Calculated properties

Crystal; Space group; Theory; Remark; me* [m0]
cubic NaO3I; P2_13; PBEsol; doubtful; 1.84